Simulation summary

Compound & Case & Method & Wiberg bond order from Au to the ligand's S \\
\hline
aqueous [Au(S2O3)2]³⁻ & linear, singlet, ligand bound by 2 S; ligand, in any protonation state: thiosulfate & ωB97M-V/SMD//B3LYP-D4 with no outer waters & 0.47 \\